Computed values

hydroxylated m-ZrO2(-111) at a bridging OH coverage of 4.5 nm⁻², surface O atom (bonded to 3 Zr, and to P of the adsorbate; 0.6 Å below the adsorbate-free surface's top heavy atom) beside reacted PCl3 (split into ClP (on O) and 2 × Cl (on Zr)), coverage 0.75 per nm²; PBEsol ΔSCF on r2SCAN+rVV10 geometries (remark: its lab check passed, but had no case like this; other products may be lower); O 1s BE (vs. E_vac of the adsorbate-free surface, one-point calibration to experiment): 536.47 eV; O 1s core-level shift with respect to the substrate line: 1.64 eV
zinc-blende BN, complex formed by an O-on-N substitution and a Si-on-B substitution, charge 0; r²SCAN (remark: such values missed their lab check, which had only other elements); initial-state B 1s core-level binding-energy shift relative to the perfect crystal (single atom 1.9 Å from the defect center, lower value of the 2 inequivalent sites at that distance): -1.47 eV; initial-state ΔE_B(B 1s) w.r.t. perfect crystal (avg. of 2 atoms at r = 1.9 Å from defect center, higher-valued of 2 site types at this r): 0.55 eV; average initial-state B 1s core-level shift (CLS, binding-energy scale) from pristine bulk for 2 atoms in the shell 3.0 Å from the defect center, lower in value of the shell's 2 environments: 0.07 eV; initial-state chemical shift of the boron 1s binding energy, referenced to the perfect lattice, for the atom with the higher value of 2 distinct kinds lying 3.0 Å from the centre of the defect: 0.15 eV; initial-state B 1s BE shift vs. the perfect crystal (avg. of 2 atoms, 4.2 Å from defect center): -0.29 eV
Al(C2H5)3* → Al(C2H5)2* + C2H5* on the (110) face of CoAl, Al/Co-terminated, with 2.2 CH2CHCH2 nm⁻² preadsorbed, 0.91 nm² cell; harmonic transition-state theory on RPBE//rev-vdW-DF2 (remark: an adsorbed state may be short-lived; no saddle, as the path falls straight to the products; may be too fast, as any rise to the separated fragments isn't counted; the reactant is unbound in this method, so this means little); log10 of the forward rate constant in s⁻¹ at 200 °C: 6.4; log10 of the forward rate constant in s⁻¹ at 300 °C: 7.2; log10 of the forward rate constant in s⁻¹ at 400 °C: 7.8
single Mg adatom at an A step (with a square microfacet) of Cu(111); transition-state theory on RPBE with r2SCAN+rVV10's prefactor (remark: the same calculation in r2SCAN+rVV10 missed its lab check on barriers); hopping rate per path for step descent at 25 °C: 1.2e+06 s⁻¹; hopping rate per path for step descent at 100 °C: 2.2e+07 s⁻¹; hopping rate per path for step descent at 250 °C: 6e+08 s⁻¹; hopping rate per path for step descent at 400 °C: 3.8e+09 s⁻¹
amorphous mixed oxide of indium, gallium and zinc in the atomic proportions 1:4:1, Ga atom (bonded to 5 O at 1.88 to 2.02 Å), defect-free, quenched sample 7; r2SCAN with semicore states (remark: such values missed their lab check; a learned potential made the glass; the sign means little, as η is near 1); nuclear quadrupole coupling constant C_Q of ⁷¹Ga: 8.5 MHz
shorted metal-ferroelectric-metal structure of Pca2_1 Hf0.5Zr0.5O2(001) with Ti-terminated TiN(111) as top and bottom electrodes, 8 cation planes thick, ordered alloy, rock-salt TiN strained to fit the film, abrupt single-domain model, polarization counted from cubic fluorite, with W in place of the metal of the electrode's first plane at its top interface, at the bottom electrode; TASK on r2SCAN+rVV10 geometries (remark: the same calculation in r2SCAN+rVV10 missed its lab check; includes any change in the interface's bonding); ferroelectric modulation of the electron barrier height (polarisation away from minus towards the electrode): 0.71 eV
wurtzite AlN in P63mc, Mo on Al's site, charge +1, spin 1, about C3v symmetry, nucleus: N with 3 Al at 1.90 to 1.92 Å and 1 Mo at 1.96 Å, 1.96 Å from the atom with the most spin, mean of 3 alike; HSE06; isotropic part of the nitrogen-14 hyperfine tensor: -1.84 MHz; ¹⁴N dipolar HFCC A_dip (A∥ = A_iso + 2A_dip): 1.31 MHz; ¹⁴N quadrupole coupling constant e²qQ/h: -0.48 MHz; EFG asymmetry parameter η: 0.53; net unpaired spin inside the atomic Voronoi polyhedron: 0.069 electrons; N_s↑ − N_s↓ in the atom's PAW sphere: -0.001 electrons
amorphous mixed oxide of indium, gallium and zinc in the atomic proportions 1:1:4, O atom (neighbours Ga at 1.88 Å (which has 4 O), Zn at 1.95 Å (4 O), In at 2.16 Å (6 O)), defect-free, quenched sample 6, 1 eV broadening, energy scale calibrated to ZnO's measured peak; r2SCAN with half a core hole (remark: not checked against measurements; a learned potential made the glass); O K-edge absorption intensity at the top of peak 1 of 3 (as a cross section): 1.00 Mb; O K-edge XAS peak cross-section (peak 2 of 3): 1.02 Mb; oxygen K-edge X-ray absorption cross section at peak 3 of 3: 0.88 Mb
polar orthorhombic (Pca21) ZrO2 with La on 3.12% of the cation sites and H on 1.56% of the anion sites, stress-free, one quasi-random Zr31LaO63H cell; LDA (remark: not checked against measurements); a-axis length: 5.222 Å; unit-cell dimension along the b axis: 5.033 Å; c lattice parameter: 5.049 Å
the aqueous cleavage of the Mo-O bond of MoO2(OH)-OMoO2OH (a cluster model of MoO3) by acid hydrolysis with H3O⁺, 1 further explicit water, etchant at 1 mol/L, hydrolysis; LC-ωPBE-D3(BJ)/SMD//B3LYP-D4 (remark: this method missed its lab check; the change with temperature is unreliable; rough, as its top isn't a saddle; the metal has fewer neighbors than in many solids, so may react far more easily than its film; the metal may hold too few waters; with so few waters the barrier may be far off; ωB97M-V's barriers on metals are below measured ones; forms with a further bridge, which can be much lower, were left out); log₁₀(k_TST/s⁻¹) per bond (80 °C, [etchant] = 1 M): 3.5; log₁₀(k_TST/s⁻¹) per bond (160 °C, [etchant] = 1 M): 3.6
Cu2O in Pn-3m, N on O's site, net spin 1 μB at charge 0 and 0 μB at charge -1; HSE06 (remark: such values missed their lab check); reorganization energy in charge state 0, from the optimized geometry of charge state -1: 0.08 eV; Huang–Rhys factor in charge state 0, starting from the geometry of charge state -1: 5.9; 1D effective phonon energy ħΩ, charge 0, 0/-1 CCD: 8 meV; reorganization energy in charge state -1, from the optimized geometry of charge state 0: 0.08 eV; Huang–Rhys factor in charge state -1, starting from the geometry of charge state 0: 6.2; 1D effective phonon energy ħΩ, charge -1, 0/-1 CCD: 8 meV
the transition state of the gas-phase silylation Pt(MeCp)(CH3)3 + SiHCl3 → Pt(SiCl3)(MeCp)(CH3)2 + CH4, singlet path; ωB97X-D3(BJ); length of the breaking Pt–C bond: 2.16 Å; Mayer bond index of the breaking Pt···C bond: 0.75; length of the breaking H–Si bond: 2.26 Å; Mayer bond index of the breaking H···Si bond: 0.10; forming Pt–Si bond length: 2.26 Å; MBO of the forming Pt–Si bond: 0.86
bare NiSi(010), in the setting Pnma, whose b is the shortest axis, C atom (bonded to H and 2 C, and to Ni of the surface) of intact adsorbed Ru(EtCp)2, coverage 0.44 per nm²; r2SCAN on r2SCAN+rVV10 geometries (remark: the thin slab distorts; the surface is metastable, as it has a lower form; partly dissociated, with a bond stretched by over 18%); ground-state Bader charge of C: -0.09 e; Bader charge on C in the core-hole state, including the charge of the hole: -1.27 e; extra electrons in the adsorbate's Bader volumes with the core hole relative to the ground state (overestimate of charge transfer): 0.77
Ta2C in P-3m1, Bi diffusion by exchange with a vacancy, on Ta's site, paired with a vacancy of Ta; RPBE on r2SCAN geometries (remark: not checked against measurements; activation energies built on it missed their lab check); E_m in the (001) plane: 5.29 eV; upper bound on the migration barrier for three-dimensional diffusion: 7.33 eV; highest saddle-point energy for solute jumps, relative to the most stable solute–vacancy pair: 5.29 eV
PH3* dissociating to PH2* + H* on Al/Cu-terminated θ-CuAl2(101); RPBE//rev-vdW-DF2; reaction barrier measured from the adsorbed reactant: 0.81 eV; transition-state energy referenced to the vapour-phase reactant: 0.61 eV
HCl on Si-terminated tetragonal WSi2(112) with 12.1 preadsorbed F atoms per nm², 1.24 nm² cell; optB88-vdW//rev-vdW-DF2 (remark: the same calculation in rev-vdW-DF2 missed its lab check on clean surfaces; the surface itself rearranges; the layer has a lower arrangement that the search missed; the search may have missed a lower arrangement of the layer; may include a further rebuilding of the surface); chemisorption or physisorption energy (negative if bound): -0.32 eV; coverage-induced change in adsorption energy from the clean surface (positive if weaker): -0.02 eV
amorphous In-Ga-Zn oxide (In:Ga:Zn = 3:2:1), Ga atom (bonded to 4 O at 1.84 to 1.87 Å), defect-free, quenched sample 8; r2SCAN with semicore states (remark: such values missed their lab check; a learned potential made the glass); nuclear quadrupole coupling constant C_Q of ⁷¹Ga: 9.9 MHz
amorphous Si2N2O with 1.7 × 10¹⁴ NH2/cm², 3.4 × 10¹⁴ OH/cm² and 3.4 × 10¹⁴ NH/cm², etch step (*N)(*O)2Si(NH2) + HCl(g) → (*O)2SiCl(NH2) + *NH (HCl breaking the Si-N back bond), at the Si that starts bonded to O at 1.63, O at 1.64, N at 1.71 and N at 1.72 Å, whose 1.72 Å bond breaks, 1.18 nm² cell; HSE06-D3(BJ)//r2SCAN+rVV10 (remark: r2SCAN+rVV10 missed its lab check on barriers; a proton is already shared or passed in the adsorbed state; its edge-sharing tetrahedra may be unusually reactive; one patch of a glass that a learned potential made; one site of one small amorphous model; the surface is metastable, as it has a lower form); E_a (from the adsorbed state): 1.48 eV
oxygen vacancy in amorphous In–W–Zn–O (In:W:Zn = 3:1:2), mean over sites; DD-PBE0 (remark: a learned potential made the glass; not checked against measurements; single trapped electrons weren't searched, and may be lower in hybrids; some of its traps are shallow in r2SCAN, and may ionise in a larger cell; at some sites another trap is over 1 eV lower); (+2/0) charge transition level below the CBM: 0.58 eV; E_C − ε(+2/0) after any downhill hop in each charge state: 0.50 eV
amorphous mixed oxide of indium, gallium and zinc in the atomic proportions 1:1:2, O atom (bonded to 1 In and 3 Zn; 3.36 Å from the defect) at interstitial H (charge +1; as a hydroxyl; nearest metals Zn at 2.4 Å, Zn at 2.4 Å, Zn at 2.5 Å, In at 2.7 Å and Zn at 2.8 Å); HSE06 on r2SCAN geometries (remark: such values missed their lab check; a learned potential made the glass; includes a lasting rearrangement of the glass); C_Q (e²qQ/h) of ¹⁷O: -2.22 MHz
amorphous InGaO_x (In/Ga = 2/1), O atom (bonded to 3 In and 1 Ga; 3.65 Å from the defect) at interstitial H (charge +1; as a hydroxyl; nearest metals In at 2.3 Å, Ga at 2.4 Å, Ga at 2.7 Å, In at 3.0 Å and In at 3.2 Å); r²SCAN (remark: such values missed their lab check; a learned potential made the glass); C_Q (e²qQ/h) of ¹⁷O: 3.11 MHz; EFG asymmetry parameter η: 0.72
amorphous InGaO_x (In/Ga = 1/5), H atom (neighbours Ga at 1.66 Å (which has 4 O), Ga at 2.07 Å (5 O); nearest O at 2.46 and 2.68 Å) at an O vacancy holding two H (charge 0; as two H on metals; the missing O was bonded to 3 Ga; nearest metals Ga at 2.0 Å, Ga at 2.1 Å, Ga at 2.5 Å, Ga at 3.4 Å and In at 3.5 Å); LAK on r2SCAN geometries (remark: such values missed their lab check, which had only other elements; a learned potential made the glass); electric quadrupole coupling constant C_Q of the ²H nucleus: 0.051 MHz; EFG asymmetry parameter η: 0.47
amorphous In-Ga-Zn oxide (In:Ga:Zn = 2:1:2), Zn atom (bonded to 5 O; 2.79 Å from the defect) at an O vacancy (charge +2; the missing O was bonded to 1 In, 1 Ga and 2 Zn; nearest metals Ga at 2.1 Å, Zn at 2.4 Å, In at 2.6 Å, Zn at 2.8 Å and In at 3.1 Å); HSE06 on r2SCAN geometries (remark: such values missed their lab check; a learned potential made the glass; includes a lasting rearrangement of the glass); ⁶⁷Zn NMR quadrupolar coupling parameter C_Q: 26.1 MHz
α-Al2O3 in R-3c, C-on-Al substitution, charge -1, no free-carrier scattering, averaged over directions; HSE06 (partly with r2SCAN force constants) + T-matrix and Boltzmann transport (remark: the same calculation in r2SCAN missed its lab check on dopants that give free carriers; the defect's scattering is probably a little low); κ_L at 300 K with 1 × 10¹⁷ defects/cm³: 37.3 W m⁻¹ K⁻¹; k_L (300 K, defect conc. 1e18 cm⁻³): 37.2 W m⁻¹ K⁻¹; lattice heat conductivity for 1 × 10¹⁹ defects per cubic centimeter at 300 K: 35.9 W m⁻¹ K⁻¹; κ_L at 300 K with 1 × 10²⁰ defects/cm³: 28.3 W m⁻¹ K⁻¹; k_L (300 K, defect conc. 1e21 cm⁻³): 14.7 W m⁻¹ K⁻¹
the reaction SiH2Cl2* → SiH2Cl* + Cl* on Co/Si-terminated CoSi(100) precovered with 1.9 (Cp) per nm², 1.56 nm² cell; optB88-vdW//rev-vdW-DF2 (remark: the same calculation in rev-vdW-DF2 missed its lab check on clean surfaces' barriers; the barrier may be too high, as the path starts above the reactants' lowest state); reaction barrier measured from the adsorbed reactant: 0.48 eV; reverse reaction barrier with respect to separately adsorbed products: 0.52 eV; transition-state energy referenced to the vapour-phase reactant: -1.36 eV
Al2O3 on Ge(001), Ge atom (bonded to 1 N at 1.92 Å and 3 Ge at 2.43 to 2.54 Å; bonded to the added N; 1.9 Å into the Ge from the interface) at a Ge dangling bond (backed by three Ge) with N in place of the Ge (charge 0; 1.1 Å into the Ge from the interface) in a stack; HSE06 ΔSCF (remark: atoms' shifts narrowly missed their lab check; one small model of the interface); Ge 2p binding energy shift with respect to the same atom without the defect: 0.55 eV
4H-SiC, complex formed by a Mg-on-Si substitution and Si on the C site, on the quasi-cubic site of C and the quasi-cubic site of Si, net spin 0 μB at charge 0 and 1 μB at charge -1; DD-r2SCAN (remark: such values missed their lab check); photon energy of vertical emission on electron capture at charge 0, if radiative: 1.59 eV; E_opt (vertical), electron photoionization to the conduction band from charge -1: 2.31 eV; classical (Franck-Condon) emission energy for radiative hole capture at charge -1: 1.19 eV; vertical optical ionization energy, hole to the valence band, initial charge state 0: 1.91 eV
amorphous In-Ga-Zn oxide (In:Ga:Zn = 5:1:6), O atom (bonded to 1 In and 2 Zn at 1.94 to 2.15 Å), defect-free, quenched sample 7; LAK on r2SCAN geometries (remark: such values missed their lab check; a learned potential made the glass); C_Q (e²qQ/h) of ¹⁷O: -3.16 MHz
amorphous InGaZnO4, reaction Zn-O + H2 → Zn-H + H-O of one molecule with one Zn-O bond, at one 2.05 Å bond picked as typical, with the attacked Zn bonded to 5 O, and the leaving O to 2 In and 2 Zn at angles of 94°, 101° and 118° to the bond, in the product; r2SCAN+rVV10 (remark: a learned potential made the glass; other bonds change too; reducing the cations instead may be far more favourable); interatomic distance from the attacked Zn center to the leaving-group O: 2.87 Å; Zn–H attack distance (target atom to the attacking atom of the molecule): 1.67 Å; distance between the attacking H of the molecule and the transferred H: 3.29 Å; interatomic distance between the departing O and the migrating H: 1.04 Å
[Ce(H3SiO4)2(OH)(H2O)4] (solvent: water), distorted capped trigonal prismatic, doublet, ligand bound by 2 O, protonated at O ×6; ligand, in any protonation state: silicate; B3LYP-D4/C-PCM with no outer waters; highest harmonic vibrational frequency: 3846 1/cm
F/Si0.5Ge0.5(100)-(2×1) at a coverage of one F on each dimer atom, etch step (*Si)SiF3 + *Ge-F → *Si-*Ge + SiF4(g), where the two that stay were already bonded before the step (SiF4 leaving, with a neighbour's F; once the site has reacted with 2 F2), at the Si that starts bonded to F at 1.56, F at 1.58, F at 1.60 and Si at 2.33 Å, whose 2.33 Å bond breaks, 1.22 nm² cell; r2SCAN+rVV10 (remark: may include the relief of strain in an etched pit; one random arrangement of the alloy); zero-point correction to the reaction energy to the separated products: -0.03 eV
gaseous Co(SiH3)(CO)2, name: dicarbonyl(silyl)cobalt; G0W0@ωB97X-D3(BJ)//ωB97X-D3(BJ) (remark: not checked against measurements; a ground state's spin is unsure); binding energy of occupied level 19 counted down from the HOMO, degenerate levels counted once: 16.9 eV; binding energy of occupied level 20 counted down from the HOMO, degenerate levels counted once: 17.0 eV; binding energy of occupied level 21 counted down from the HOMO, degenerate levels counted once: 17.1 eV; binding energy of occupied level 22 counted down from the HOMO, degenerate levels counted once: 19.9 eV; binding energy of occupied level 23 counted down from the HOMO, degenerate levels counted once: 20.2 eV; binding energy of occupied level 24 counted down from the HOMO, degenerate levels counted once: 36.1 eV